Simulation summary

With RPA, on RPBE's structures, we obtain for the (001) surface of CaNiGa6 (P4/mmm) (sites: 1) (remark: relaxed again to a volume 8% larger than its try's) an adsorption energy of CO in the RPA of -0.26 eV.